{"compound": "trigonal TiVI6", "space_group": "P-31m", "system": "neutral missing I atom, 24 atoms per supercell", "method": "DFT (PBE)", "N(E) within ~0.4 eV of EF [states/eV per atom]": 0.671, "near-EF spin polarization [%]": 50.64, "net μ_spin per cell [μ_B]": 7.988, "maximum site-projected spin moment [μ_B]": 2.434}
{"compound": "trigonal ordered Ge2.5Si0.5C", "space_group": "P3m1", "system": "neutral missing Ge atom (next to 3 Ge and 1 Si), 32 atoms per supercell", "method": "DFT (PBE)", "N(E) within ~0.4 eV of EF [states/eV per atom]": 0.155}
{"compound": "monoclinic In6Al2N7As", "space_group": "Cm", "method": "DFT (PBE)", "N(E) within ~0.4 eV of EF [states/eV per atom]": 0.062}
{"compound": "trigonal TiMoSSe3", "space_group": "P3m1", "system": "neutral missing S atom, 24 atoms per supercell", "method": "DFT-LDA", "N(E) within ~0.4 eV of EF [states/eV per atom]": 0.403}
{"compound": "GaAlNAs", "space_group": "P3m1", "method": "DFT (PBEsol)", "N(E) within ~0.4 eV of EF [states/eV per atom]": 0.118}
{"compound": "CsCl-type CoAl", "method": "DFT (PBE)", "remark": "doubtful", "N(E) within ~0.4 eV of EF [states/eV per atom]": 0.451}
{"compound": "AlIn3Sb4", "space_group": "Pm-3m", "method": "DFT (PBEsol)", "remark": "doubtful", "N(E) within ~0.4 eV of EF [states/eV per atom]": 0.554}
{"compound": "cubic V6HgGe", "space_group": "Pm-3", "system": "neutral Hg on the Ge site, 32 atoms per supercell", "method": "DFT (PBEsol)", "N(E) within ~0.4 eV of EF [states/eV per atom]": 1.288, "maximum site-projected spin moment [μ_B]": 0.000}
{"compound": "C54 TiSi2", "space_group": "Fddd", "system": "Nb-on-Ti substitution, 1 out of 12", "method": "DFT (PBEsol)", "N(E) within ~0.4 eV of EF [states/eV per atom]": 0.342}
{"compound": "D019 YAl3", "space_group": "P63/mmc", "system": "Sn-on-Al substitution, 1 out of 18", "method": "PW91", "N(E) within ~0.4 eV of EF [states/eV per atom]": 0.295}
{"compound": "Nb2TaCN2", "space_group": "I4mm", "system": "S substituting for N (next to 2 Nb and 4 Ta), 1 in 10", "method": "DFT (PBEsol)", "N(E) within ~0.4 eV of EF [states/eV per atom]": 0.388}
{"compound": "trigonal TaNbN", "space_group": "P31m", "system": "C-on-N substitution (site 2 of 2), 1 out of 9", "method": "DFT (PBEsol)", "N(E) within ~0.4 eV of EF [states/eV per atom]": 0.363}
{"compound": "orthorhombic BaFe2S3", "space_group": "Cmcm", "method": "DFT-LDA", "N(E) within ~0.4 eV of EF [states/eV per atom]": 0.642}
{"compound": "tetragonal TaVN", "space_group": "P4/nmm", "system": "neutral vanadium on the Ta site, 24 atoms per supercell", "method": "SCAN", "N(E) within ~0.4 eV of EF [states/eV per atom]": 0.493}
{"compound": "CsCl-type AlRh", "system": "neutral missing Al atom, 32 atoms per supercell", "method": "DFT (PBEsol)", "N(E) within ~0.4 eV of EF [states/eV per atom]": 0.187}
{"compound": "ThRu2B2", "space_group": "Fddd", "system": "neutral Th vacancy, 30-atom cell", "method": "DFT (PBEsol)", "N(E) within ~0.4 eV of EF [states/eV per atom]": 0.383}
{"compound": "GeSi2C2Sn", "space_group": "P3m1", "method": "r2SCAN meta-GGA", "N(E) within ~0.4 eV of EF [states/eV per atom]": 0.094}
{"compound": "hexagonal TaMoS4", "space_group": "P-6m2", "system": "neutral missing Mo atom, 24 atoms per supercell", "method": "vdW-DF-C09", "N(E) within ~0.4 eV of EF [states/eV per atom]": 0.687}
{"compound": "trigonal Ti3Mo3C2P4", "space_group": "P-3m1", "system": "neutral native Ti interstitial, 48 atoms per supercell", "method": "r2SCAN+D3(BJ)-ATM", "N(E) within ~0.4 eV of EF [states/eV per atom]": 0.394}
{"compound": "orthorhombic RhIrO4", "space_group": "Cmmm", "method": "DFT (PBE)", "N(E) within ~0.4 eV of EF [states/eV per atom]": 0.517}
{"compound": "orthorhombic Mo5B6", "space_group": "Cmmm", "method": "r2SCAN meta-GGA", "N(E) within ~0.4 eV of EF [states/eV per atom]": 0.378}
{"compound": "Ti3Co3Ge2Si", "space_group": "P3", "method": "DFT (PBE)", "N(E) within ~0.4 eV of EF [states/eV per atom]": 0.753}
{"compound": "NiB", "space_group": "Cmcm", "method": "DFT (PBEsol)", "N(E) within ~0.4 eV of EF [states/eV per atom]": 0.310}
{"compound": "hexagonal CdZn5", "space_group": "P-6m2", "method": "DFT (PBE)", "N(E) within ~0.4 eV of EF [states/eV per atom]": 0.293}